First-principles data

compound; symmetry; case; theory; remark; strain energy Es [meV/atom]; mean in-plane stress (negative in compression) [GPa]
TaTiRu2; P4/mmm; +3% biaxial strain in the (100) plane; MACE-MPA-0 (machine-learned potential); -; 27.64; 10.20
W2CrAlN2; P4mm; -1% biaxial strain in the (001) plane; SevenNet-0 (machine-learned potential); doubtful: it relaxed to a cell whose proportions differ from the given one's by over 8%; 3.670; -5.350
Pb2TiSnO6; P4mm; +2% biaxial strain in the (001) plane, other dimensions held; MACE-MPA-0 (machine-learned potential); -; 9.964; 5.548
ordered SrHf0.5Zr0.5O3; I4/m; +1.6% biaxial strain in the (001) plane, other dimensions held; MACE-MPA-0 (machine-learned potential); -; 7.227; 4.939